Simulation summary

Task: estimate the DFT-r2SCAN result for a Ga atom (bonded to 4 O; 2.78 Å from the defect) at an O vacancy holding two H (charge +2; as one H on metal and a hydroxyl; the missing O was bonded to 3 Ga; nearest metals Ga at 1.8 Å, Ga at 1.9 Å, Ga at 2.2 Å, Ga at 2.8 Å and Ga at 2.9 Å) in amorphous Ga2O3 (remark: such values missed their lab check; a learned potential made the glass).
Answer: quadrupole coupling C_Q of ⁷¹Ga 18.6 MHz and field-gradient asymmetry η 0.48

Q: What does PBE0-D3(BJ)//ωB97X-D3(BJ) give for the gas-phase ion-pair formation e⁻ + Si(NMe2)(OEt) → Si(NMe2)⁺ + OEt⁻ + e⁻ (remark: not checked against measurements)?
A: The thermochemical threshold energy at 0 K is 9.38 eV.

Task: estimate the transition-state theory on r2SCAN+rVV10 result for bis(ethylcyclopentadienyl)ruthenium adsorbed on a full inhibitor layer of butanethiol (bound by BuSH + OH* → C4H9S* + H2O; 5.6 per nm²), less one molecule per cell, on Cu2O(100) with 5.6 bridging OH per 100 Å² (model for the native oxide on copper) (1.43 nm² cell) (remark: not checked against measurements; with estimated vibrations).
Answer: Arrhenius activation energy of molecular desorption (250 °C) 0.60 eV, log10 of the prefactor of molecular desorption in s⁻¹ (250 °C) 18.2, log10 of the rate constant of molecular desorption in s⁻¹ (150 °C) 11.1 and log10 of the rate constant of molecular desorption in s⁻¹ (250 °C) 12.5

Q: What does DFT-r2SCAN give for an O atom (neighbours Ga at 1.79 Å (which has 3 O), In at 2.08 Å (6 O), Zn at 2.30 Å (5 O); 3.08 Å from the defect) at an O vacancy (charge +1; the missing O was bonded to 2 In, 1 Ga and 1 Zn; nearest metals Ga at 1.6 Å, Zn at 2.0 Å, In at 2.1 Å, In at 2.5 Å and Zn at 3.3 Å) in a-InGaZnO4 (cooling rate 3 K/ps) (remark: not checked against measurements; a learned potential made the glass; this form is never the stable one in HSE06)?
A: The isotropic ¹⁷O hyperfine coupling is -10.6 MHz, the principal ¹⁷O hyperfine value (smallest in size) is 3.4 MHz, the principal ¹⁷O hyperfine value (middle in size) is 4.0 MHz and the principal ¹⁷O hyperfine value (largest in size) is -39.3 MHz.

Task: estimate the rev-vdW-DF2 with HSE06 band edges result for Au on Zr's site in PbZrO3 (Pbam) (with the pure elements as reservoirs) (remark: not checked against measurements).
Answer: formation energy with Fermi level in mid gap 9.59 eV and most stable charge with Fermi level in mid gap -3 e

Task: estimate the r2SCAN+rVV10 result for the reaction Si-O + H2O → Si-OH + H-O of one molecule with one Si-O bond in non-crystalline Si2N2O (at one 1.64 Å bond picked as typical, with the attacked Si bonded to 1 O and 3 N, and the leaving O to 2 Si at an angle of 128° to the bond) (remark: a learned potential made the glass; the attacked bond doesn't fully break).
Answer: zero-point correction to the transition-state energy (relative to the free gas and the empty glass) 0.06 eV

Q: What does RPBE//rev-vdW-DF2 give for HCl adsorbed on Al-terminated RuAl(100) precovered with 20.5 O per nm² (1.07 nm² cell) (remark: the same calculation in rev-vdW-DF2 missed its lab check on clean surfaces; the surface itself rearranges; the layer has a lower arrangement that the search missed; may include a further rebuilding of the surface)?
A: The adsorption energy (negative if bound) is 0.01 eV and the change in adsorption energy from the clean surface (positive if weaker) is 0.06 eV.

Task: estimate the ωB97M-V//PBE0-D3(BJ) result for the gas-phase reaction Ti(NEtMe)(OMe)3 → Ti(NHMe)(OMe)3 + C2H4 (remark: not checked against measurements).
Answer: reaction enthalpy at 298 K 83.5 kJ/mol, Gibbs energy of reaction at 298 K and 1 bar 32 kJ/mol, Gibbs energy of reaction at 500 K and 1 bar -4 kJ/mol and Gibbs energy of reaction at 700 K and 1 bar -40 kJ/mol